First-principles data

MnCaSbO₆ [#163] | r2SCAN+U | volume 12.5 Å³ per atom
SnAuZr₄C₂ [#187] | r²SCAN | mean Bader basin volume (Zr) 13.8 Å³ | mean Bader basin volume (Au) 26.8 Å³ | mean Bader basin volume (Sn) 28.7 Å³ | mean Bader basin volume (C) 14.9 Å³